Computed values

With transition-state theory on HSE06-D3(BJ)//r2SCAN+rVV10, we obtain for the reaction [C6H6N]* + HfI4 → I* + [C6H6N]HfI3 at a full inhibitor layer of aniline (bound by aniline + OH* → C6H6N* + H2O; 4.2 per nm²), less one molecule per cell, on non-crystalline HfO2 with 6.7 surface OH groups per square nanometer (in-plane cell area 1.19 nm², pressure of the gas 10 Pa) (remark: not checked against measurements; from a constrained structure, not a true saddle; in the adsorbed product the ligand only bridges to the surface; one patch of a glass that a learned potential made; the constraint may raise the top; with estimated vibrations) a lg(k_rev/s⁻¹), T = 250 °C of 10.2.
Calculations on the second transition state in the aqueous cleavage of the Si-Si bond of Si(OH)3-SiH3 (a cluster model of silicon) by acid hydrolysis with H3O⁺ (3 further explicit waters, etchant at 1 mol/L, associative path; at this point: Si-Si breaks and 3 H transfers) with B3LYP-D4/C-PCM yield a distance between the central Si and the leaving Si of 3.244 angstrom and an imaginary frequency magnitude of 123 cm^-1.
Calculations on dissociative electron capture by SnF(NH2) in the gas phase giving SnF + NH2⁻ with PBE0-D3(BJ)//ωB97X-D3(BJ) (remark: not checked against measurements) yield a thermochemical onset at 0 K of 2.71 eV.
Calculations on an extra S atom on the Se side of free-standing Janus monolayer MoSSe in the 2H phase with dielectric-dependent range-separated hybrid r2SCAN (remark: a charge is only barely stable; such values missed their lab check) yield a transition level ε(0/−1) measured from the VBM of 2.56 eV, a transition level ε(0/−1) measured down from the CBM of 0.03 eV and an ε(0/-1) vs. vacuum of -3.78 eV.
Calculations on a free-standing (0001) film of 7 cation layers cut from wurtzite (P63mc) ZnO (bare) with r2SCAN+rVV10 (remark: not checked against measurements) yield a fraction of the bulk polar displacement present at the slab centre, along the bulk polar direction of 78 %, an in-plane cation–anion polar displacement magnitude δ∥ at the film center of 0.000 angstrom and a mid-slab polar offset of cations from anions in the direction of the positive surface of 0.485 angstrom.
With HISS, we obtain for an O vacancy occupied by a single H atom in amorphous In-Ga-Zn-O (In:Ga:Zn = 4:1:1) (Fermi level at the conduction-band minimum, relative to ½O2 and ½H2) (remark: a learned potential made the glass; not checked against measurements; some of its traps are shallow in r2SCAN, and may ionise in a larger cell) a site-to-site standard deviation of the formation energy in charge state -1 of 0.56 eV.
With r2SCAN+rVV10//rev-vdW-DF2, we obtain for the reaction SiF3* → SiF2* + F* on Ir(111) (remark: not checked against measurements) a reaction energy relative to isolated adsorbed species, without coadsorbate interactions of 1.14 eV.
Calculations on an O atom (bonded to 2 In and 1 Ga; 2.58 Å from the defect) at interstitial H (charge -1; as a hydroxyl; nearest metals Ga at 2.3 Å, In at 2.6 Å, Zn at 3.0 Å, Ga at 3.1 Å and In at 3.1 Å) in low-density amorphous InGaZnO4 (4.75 g/cm³) with LAK on r2SCAN geometries (remark: such values missed their lab check; a learned potential made the glass; metals trap two of the electrons, and in HSE06 such forms are almost never as stable as charge +1) yield a C_Q (e²qQ/h) of ¹⁷O of 4.84 MHz.
Calculations on the band of the symmetric C-H stretch of CH3 bonded to C (one mode per cell) at the reacting site after the step EtSH → SEt* + H* (EtSH dissociates at a bond to H) on clean (0001) surface of cobalt (cell covering 0.8 square nanometres) with rev-vdW-DF2 (remark: such values missed their lab check in r2SCAN+rVV10; the product may have lower forms) yield a band position (harmonic approximation) of 2927 cm^-1.
With PBEsol on rescaled r2SCAN geometries, we obtain for an isolated [111] wire in vacuum, 0.42 nm in diameter, of PtAl (P2_13, cubic) (8-atom Al4Pt4 repeat unit) (remark: partly reconstructed from the ideal cut) a smearing-broadened DOS(EF) for an in-gap Fermi level of 0.0018 states/(eV atom).
With r2SCAN meta-GGA, we obtain for tetragonal SnO2 (P42/mnm) doped with 8.6×10²⁰ cm⁻³ Ge (3.12% of the Sn sites) (without spin-orbit coupling, periodic arrangement of neutral dopant atoms, undoped bulk r2SCAN cell dimensions) (remark: not checked against measurements) a doped-to-undoped conduction band velocity ratio at the filling level for one electron per dopant, corrected for supercell band folding of 1, a Bloch spectral weight of the unfolded CB where EF would lie if each dopant donated one electron of 99 %, a fraction of conduction-band weight on germanium at the level one electron per dopant would fill to of 2.0 % and a pre-doping CB weight on the replaced atom at EF for 1 e⁻ per dopant of 1.7 %.
Calculations on a C atom (in C3H8N; bonded to 3 H and C) of the adsorbed product of the step Hf(NEtMe)4 → Hf(NEtMe)3* + NEtMe* on bare TiN(100) (coverage 0.86 per nm²) with r2SCAN on r2SCAN+rVV10 geometries (remark: the product may have lower forms) yield a Q_Bader of C (ground state) of 0.09 e.
With CCSD(T)//ωB97X-D3(BJ), we obtain for the gas-phase dissociative electron attachment e⁻ + BCl2(OH) → BCl(OH) + Cl⁻ (remark: not checked against measurements) a thermochemical onset at 0 K of 1.59 eV.
With HISS, we obtain for oxygen vacancy in 5:1:6 amorphous In-Ga-Zn oxide (In:Ga:Zn cation ratio) (162-atom supercell, sample 4) (remark: a learned potential made the glass; not checked against measurements) an effective long-range hopping barrier with the deepest site as energy zero, charge +2 of 1.35 eV.
With rev-vdW-DF2, we obtain for SH_Se defect in free-standing single-layer 2H-MoSe2 (remark: not checked against measurements) a formation energy when neutral (from α-S, H2 gas and solid Se) of 0.90 eV.
With r2SCAN+rVV10, we obtain for ordinary Ga–O bond in the vicinity of the interface of amorphous Al2O3 on amorphous InGa3Zn2O8 (0.9 Å into the amorphous InGa3Zn2O8 from interface 2, total charge 0, reaction: Ga-O + H2O → Ga-OH + H-O) (remark: one path at one site in one model; not checked against measurements) a reverse barrier of 0.81 eV.
With DFT (PBEsol), we obtain for SrCu2Ga (R-3m, rhombohedral) a hexagonal lattice constant a of 4.214 angstrom and a cell dimension c referred to hexagonal axes of 15.807 angstrom.
Calculations on the CCHCH2CO* + O* → CCHCHCO* + OH* step on the (0001) surface of Ru with harmonic transition-state theory on RPBE//rev-vdW-DF2 yield a log₁₀(k1/s⁻¹), forward step, per site with θ = 1 for each adsorbed reactant, T = 200 °C of 0.6, a log₁₀(k1/s⁻¹), forward step, per site with θ = 1 for each adsorbed reactant, T = 300 °C of 2.8, a log₁₀(k1/s⁻¹), forward step, per site with θ = 1 for each adsorbed reactant, T = 400 °C of 4.3 and a lg(k_rev/s⁻¹) at 300 °C, site-normalised, unit coverages of 5.3.
With r2SCAN+rVV10, we obtain for a free-standing rutile (P42/mnm) TiO2(100) slab with 6 cation layers (2 by 2 cell, each surface having taken up 3 H2O for every 54 Å²) (remark: not checked against measurements) a mean metal–ligand bond distance ⟨d⟩ in metal layer 1 numbered from the surface and averaged over the two faces of 1.923 angstrom, a mean metal–ligand bond distance ⟨d⟩ in metal layer 2 numbered from the surface and averaged over the two faces of 1.945 angstrom and a mean metal–ligand bond distance ⟨d⟩ in metal layer 3 numbered from the surface and averaged over the two faces of 1.950 angstrom.
Calculations on oxygen vacancy in 3:1:1 amorphous In-Ga-Zn oxide (In:Ga:Zn cation ratio) (sample #3 (168 atoms), Fermi level at the CBM, relative to ½O2) with HISS (remark: a learned potential made the glass; not checked against measurements) yield a minimum formation energy among the sites for charge +2 of 2.63 eV and a minimum formation energy among the sites for charge 0 of 2.66 eV.
With DFT-LDA, we obtain for a parallel bilayer of GaS on H-MoTe2 in AbA CaaC stacking (site letters run upward, cations lowercase and anions uppercase, layers constrained to equal in-plane lattice constants) (remark: not checked against measurements) an energy relative to AbA BccB stacking of 16.55 meV per unit cell, an interlayer separation measured between the facing planes of atoms of 3.260 angstrom, a dipole potential step (upper vacuum relative to lower vacuum) of 41.7 mV, a rigid-layer shear mode frequency of 14.3 cm^-1 and an interlayer breathing mode of rigid layers of 26.0 cm^-1.
With DFT (PBEsol), we obtain for the band of the bend of OH bonded to Si (mixed with the Si-O stretch of OH bonded to Si; motion of the slab's own bonds; the higher in wavenumber of 2 such; one mode per cell) at the reacting site before the step O-H* + SiCl4 → O-SiCl3* + HCl on amorphous SiO2 surface carrying 4.1 × 10¹⁴ OH/cm² (cell covering 1.5 square nanometres) (remark: not checked against measurements; one small patch, and a learned potential made the glass; less sure, as it couples to atoms that were held) an out-of-plane IR intensity per cell of 76 km/mol.
With DFT (PBEsol), we obtain for Heusler Ni2VAl (r2SCAN lattice parameters and atomic positions) (remark: the lattice has imaginary phonons at 295 K in one or more functionals) a ⟨vF⟩ of 2.62 ×10⁵ m/s.
Calculations on gaseous IrCp(C2H4)2 (name: (cyclopentadienyl)bis(ethylene)iridium) with binary-encounter-Bethe (BEB) theory on Hartree-Fock orbitals with an ωB97M-V threshold (remark: not checked against measurements; Hartree-Fock's electronic state may differ from DFT's) yield a total ionization cross section at an incident electron energy of 8 eV of 0.109 Å², a total ionization cross section at an incident electron energy of 10 eV of 0.728 Å², a total ionization cross section at an incident electron energy of 12 eV of 2.20 Å², a total ionization cross section at an incident electron energy of 15 eV of 5.06 Å², a total ionization cross section at an incident electron energy of 20 eV of 10.7 Å² and a total ionization cross section at an incident electron energy of 30 eV of 19.1 Å².
Calculations on Zn at the [001] Σ13 (510) symmetric tilt grain boundary in bcc Mo (one impurity atom per 0.76 nm²) with r2SCAN meta-GGA (remark: this method missed its lab check) yield a minimum segregation energy over all sites, relative to a substitutional site in bulk Mo (negative if bound) of -0.65 eV.
Calculations on the Al_i defect in sapphire (alumina) (lowest-energy configuration for each charge state) with DD-r2SCAN (remark: not checked against measurements) yield a ΔV_rel (q = +1, EF = EV) of 20.9 Å³, a defect relaxation volume in charge state +1 at EF = E_CBM of 29.0 Å³, a biaxial strain coefficient of the formation energy ((001) plane, tensile strain positive) in charge state +1, Fermi energy at the valence-band maximum of -394 meV/% and a dE^f/dε under [100] uniaxial tension, charge state +1, EF = EV of -139 meV/%.
With harmonic transition-state theory on rev-vdW-DF2, we obtain for the Al(CH3)3Cl + RhCl2 → Al(CH3)2Cl + Rh(CH3)Cl2 reaction with all species adsorbed on Al/Rh-terminated RhAl(110) (remark: this method missed its lab check on barriers; a pose with a barely broken bond is lower; the saddle is only one stage's, and another may be higher; DFT didn't follow the whole path) a log₁₀(k1/s⁻¹), forward step, per site with θ = 1 for each adsorbed reactant, T = 200 °C of 6.8, a log₁₀(k1/s⁻¹), forward step, per site with θ = 1 for each adsorbed reactant, T = 300 °C of 8.0 and a log₁₀(k1/s⁻¹), forward step, per site with θ = 1 for each adsorbed reactant, T = 400 °C of 8.9.
Calculations on gaseous InCl(PH3) (name: chloro(phosphine)indium) with ωB97X-D3(BJ) yield an In–Cl interatomic distance of 2.441 angstrom, an In–P interatomic distance of 3.241 angstrom and a θ_Cl-In-P of 71 deg.
With scalar-relativistic ωB97M-V, we obtain for an isolated pair of neutral N and Si atoms (lowest electronic state found, head-on collision, by centre-of-mass energy) (remark: not checked against measurements) a classical turning point at 1000 eV of 0.3051 angstrom.
With r2SCAN meta-GGA, we obtain for Al vacancy in Al (Fm-3m) (remark: not checked against measurements) a migration activation volume of 3.7 Å³, a ν0 (Vineyard) of 7.3 THz and a magnitude of the unstable-mode frequency at the saddle point of 3.7 THz.
Calculations on a free pair of neutral cesium and rhenium atoms (unrestricted formalism, lowest electronic state obtained) with scalar-relativistic LDA (remark: unlike r2SCAN's) yield a number of spin-up minus spin-down electrons with the atoms 0.7 Å apart of 0.00, a number of spin-up minus spin-down electrons with the atoms 1.8 Å apart of 2, a number of spin-up minus spin-down electrons with the atoms 2 Å apart of 2 and a number of spin-up minus spin-down electrons with the atoms 2.2 Å apart of 2.
Calculations on an MFM capacitor at 0 V (ferroelectric: tetragonal P4mm BaTiO3 (001), both electrodes: Pt (001)) (25 cation planes thick, ending in TiO2, fcc Pt strained to fit the film, abrupt single-domain model, at the interface that the polarization points toward) with r2SCAN+rVV10 (remark: not checked against measurements) yield an areal density of O(film)–Pt(electrode) contacts of 12.7 per nm², a shortest contact distance between film O and electrode Pt atoms of 2.14 angstrom, a mean contact distance between the film's oxygen and the electrode's platinum atoms of 2.14 angstrom, an areal density of Ti(film)–Pt(electrode) contacts of 25.4 per nm², a shortest contact distance between film Ti and electrode Pt atoms of 2.82 angstrom and a mean contact distance between the film's titanium and the electrode's platinum atoms of 2.82 angstrom.